cubic V6WSn (space group Pm-3, No. 200) by LDA (VWN) -> density of states within about 0.2 eV of the Fermi energy 0.874 states/eV per atom
tetragonal SrAuGe3 (space group I4mm, No. 107) by WC -> density of states within about 0.2 eV of the Fermi energy 0.264 states/eV per atom
ZrTaPt (space group P4/nmm) by AM05 -> density of states within about 0.2 eV of the Fermi energy 0.738 states/eV per atom
tetragonal CoCuSn4 (space group P4/mmm, No. 123) by TPSS -> density of states within about 0.2 eV of the Fermi energy 0.438 states/eV per atom
W3Ge (space group Pm-3n) by MS-B86bl -> density of states within about 0.2 eV of the Fermi energy 0.466 states/eV per atom
Cu3AsS4 (space group P-43m), -1% uniaxial strain along [110] by WC -> density of states within about 0.2 eV of the Fermi energy 0.339 states/eV per atom
Mo2Ag2Cu (space group I4mm), +0.8% uniaxial strain along [001] by PBEsol -> density of states within about 0.2 eV of the Fermi energy 0.694 states/eV per atom, E_strained − E_unstrained 0.346 meV/atom, longitudinal stress in uniaxial tension (+) or compression (−) 0.963 GPa
TaVB4 (space group Immm) by HSE06 -> density of states within about 0.2 eV of the Fermi energy 0.287 states/eV per atom
In2Au2Ag (space group P-3m1) by r2SCAN -> density of states within about 0.2 eV of the Fermi energy 0.251 states/eV per atom, ħω_p (directional average) 6.299 eV, ab-plane unscreened plasma frequency 6.523 eV, free-carrier plasma energy in the c direction 5.823 eV, product of resistivity and electron mean free path, averaged over directions 15.06 10⁻¹⁶ Ω m², ρλ figure of merit for basal-plane transport 14.04 10⁻¹⁶ Ω m²
cubic NbTa2Mo (space group Fm-3m, No. 225), on the lattice of NbW2Mo by HSE06 -> density of states within about 0.2 eV of the Fermi energy 0.869 states/eV per atom, ⟨vF⟩ 7.331 10⁵ m/s
Ta6NiPt3 (space group Amm2), -1.5% biaxial strain in the (100) plane by HSE12s -> density of states within about 0.2 eV of the Fermi energy 0.607 states/eV per atom, E_strained − E_unstrained 10.37 meV/atom, mean in-plane stress (negative in compression) -6.537 GPa
orthorhombic Sr2AgGa (space group Amm2, No. 38) by LDA (VWN) -> density of states within about 0.2 eV of the Fermi energy 0.815 states/eV per atom, ⟨vF⟩ 3.866 10⁵ m/s